Computed values

When MoFe2AuN (space group P4/mmm, No. 123) is calculated with GGA-PBEsol, the N(E) within ~0.2 eV of E<sub>F</sub> is 0.944 states/eV per atom, the spin polarization around the Fermi energy is -42.10 %, the maximum atom-resolved spin moment is 2.383 μ_B and the orbital moment of the most magnetic element is 0.075 μ_B.
We ran r²SCAN on Ti<sub>5</sub>Rh<sub>4</sub>Al (space group P4/mmm) (in the unit cell of Ti<sub>5</sub>Mo<sub>4</sub>Al) and found that its N(E) within ~0.2 eV of E<sub>F</sub> is 1.301 states/eV per atom.